Simulation summary

RPBE at r2SCAN's lattice gives Al on Si's site next to interstitial O in 4H-SiC (P63mc) (4H polytype, charge 0, Cs symmetry, local vibrational mode: the highest of 2, mainly a stretch of C-O) a harmonic wavenumber of 1212 cm-1. rev-vdW-DF2 predicts that the band of the Si-O stretch of OH bonded to Si (mixed with the bend of OH bonded to Si; motion of the slab's own bonds; the higher in wavenumber of 2 such; one mode per cell) at the reacting site after the step O-SiMe3* + MoO2Cl2 → O-MoO2Cl* + SiMe3Cl (earlier: SiMe3(NMe2) binds at O-H and loses NMe2 as HNMe2) on (101)-oriented alpha-cristobalite SiO2 with 4.9 Q3 Si-OH surface sites per nm² (1.6 nm² surface cell) (remark: such values missed their lab check in r2SCAN+rVV10; the product may have lower forms) has a harmonic wavenumber of 961 cm-1. PBEsol predicts that the band of the bend of CH bonded to two C and Ru (mixed with the C-C stretch of CH bonded to two C and Ru; wag of CH2 bonded to two C; the highest in wavenumber of 7 such; 2 modes per cell) at the reacting site after the step Ru(chd)(CO)3 → Ru(chd)(CO)2* + CO (chd = 1,3-cyclohexadiene) on α-Al2O3(0001) (hydroxylated, bridging OH: 15.3 nm⁻²) (1.4 nm² surface cell) (remark: such values missed their lab check in r2SCAN+rVV10; the product may have lower forms) has a harmonic wavenumber (intensity-weighted mean) of 1380 cm-1. PBEsol predicts that the band of the symmetric As-H stretch of AsH2 bonded to Si (one mode per cell) at the reacting site after the step AsH3(g) → AsH2* + H* (at the two atoms of one dimer (bare Si and bare Si)) on clean Si0.25Ge0.75(001)-2×1 (2.5 nm² cell) (remark: the product may have lower forms) has a harmonic wavenumber of 2062 cm-1. PBEsol predicts that the band of the in-plane vibration of H bonded to three Mo (mixed with the up-and-down vibration of H bonded to three Mo; the higher in wavenumber of 2 such; one mode per cell) at the reacting site after the step SiHMe3 → SiMe3* + H* on bare Mo(110) (1.1 nm² cell) (remark: such values missed their lab check in r2SCAN+rVV10; the product may have lower forms) has a harmonic wavenumber of 837 cm-1. r2SCAN+rVV10 predicts that the band of the C-H stretch of CH3 bonded to three Ru (the lower in wavenumber of 2 such; one mode per cell) at the reacting site after the step AlMe3 → AlMe2* + Me* on Ru(0001) surface with a (2×2) overlayer of O in hcp hollows at 0.25 ML coverage (1.0 nm² surface cell) (remark: such values missed their lab check in r2SCAN+rVV10; the product may have lower forms) has a harmonic wavenumber of 2571 cm-1, an anharmonic wavenumber (Morse estimate) of 2438 cm-1 and a harmonic wavenumber with D in place of H of 1872 cm-1. HSE06 at r2SCAN's lattice predicts that S on P's site next to interstitial H in zinc-blende GaP (F-43m) (charge 0, C3v symmetry, local vibrational mode: the 3rd highest of 3 found about its light atoms, 2-fold degenerate, in a phonon gap) (remark: its lab check passed, but had no case like this) has a harmonic wavenumber (64-site cell, one k-point) of 302 cm-1. r2SCAN+rVV10 predicts that the band of the bend of SiH bonded to three Si (6 modes per cell) beside the reacting site before the step SiHCl3(g) → SiHCl2* + Cl* (at two bonded surface atoms (bare Si and bare Si)) on otherwise H-covered Si(110) (1.3 nm² cell) has a harmonic wavenumber (intensity-weighted mean) of 624 cm-1 and a harmonic wavenumber with D in place of H of 465 cm-1.